Calculated properties

AgS2O7 [P-1] by DFT-r2SCAN => vibrational free energy at 50 K 91 meV atom⁻¹, vibrational free energy at 100 K 89 meV atom⁻¹, vibrational free energy at 200 K 77 meV atom⁻¹, vibrational free energy at 298 K 60 meV atom⁻¹, vibrational free energy at 600 K -25 meV atom⁻¹, vibrational free energy at 1000 K -189 meV atom⁻¹
FeAsO4 [P-1] by r2SCAN+U => vibrational free energy at 50 K 76 meV atom⁻¹, vibrational free energy at 100 K 74 meV atom⁻¹, vibrational free energy at 200 K 66 meV atom⁻¹, vibrational free energy at 298 K 50 meV atom⁻¹, vibrational free energy at 600 K -33 meV atom⁻¹, vibrational free energy at 1000 K -196 meV atom⁻¹
NiPdGe [P4/nmm] by DFT-r2SCAN => vibrational free energy at 50 K 32 meV atom⁻¹, vibrational free energy at 100 K 28 meV atom⁻¹, vibrational free energy at 200 K 10 meV atom⁻¹, vibrational free energy at 298 K -19 meV atom⁻¹, vibrational free energy at 600 K -150 meV atom⁻¹, vibrational free energy at 1000 K -384 meV atom⁻¹
SrRuF₆ [P1̄, no. 2] by DFT-r2SCAN => vibrational free energy at 50 K 51 meV atom⁻¹, vibrational free energy at 100 K 49 meV atom⁻¹, vibrational free energy at 200 K 35 meV atom⁻¹, vibrational free energy at 298 K 12 meV atom⁻¹, vibrational free energy at 600 K -96 meV atom⁻¹, vibrational free energy at 1000 K -296 meV atom⁻¹
AlVAsO₆ [P4₂nm, no. 102] by r2SCAN+U => vibrational free energy at 50 K 86 meV atom⁻¹, vibrational free energy at 100 K 86 meV atom⁻¹, vibrational free energy at 200 K 82 meV atom⁻¹, vibrational free energy at 298 K 72 meV atom⁻¹, vibrational free energy at 600 K 10 meV atom⁻¹, vibrational free energy at 1000 K -125 meV atom⁻¹
CaPd(CO3)2 [R-3] by DFT-r2SCAN => vibrational free energy at 50 K 101 meV atom⁻¹, vibrational free energy at 100 K 99 meV atom⁻¹, vibrational free energy at 200 K 91 meV atom⁻¹, vibrational free energy at 298 K 76 meV atom⁻¹, vibrational free energy at 600 K 0.0 meV atom⁻¹, vibrational free energy at 1000 K -151 meV atom⁻¹
Hf₃Ni₄Bi₂Sb₂ [I4̄2m, no. 121] by DFT-r2SCAN => vibrational free energy at 50 K 28 meV atom⁻¹, vibrational free energy at 100 K 24 meV atom⁻¹, vibrational free energy at 200 K 4 meV atom⁻¹, vibrational free energy at 298 K -27 meV atom⁻¹, vibrational free energy at 600 K -167 meV atom⁻¹, vibrational free energy at 1000 K -411 meV atom⁻¹
MnGaCr₄S₈ [F4̄3m, no. 216] by DFT-r2SCAN => vibrational free energy at 50 K 44 meV atom⁻¹, vibrational free energy at 100 K 42 meV atom⁻¹, vibrational free energy at 200 K 30 meV atom⁻¹, vibrational free energy at 298 K 9 meV atom⁻¹, vibrational free energy at 600 K -98 meV atom⁻¹, vibrational free energy at 1000 K -297 meV atom⁻¹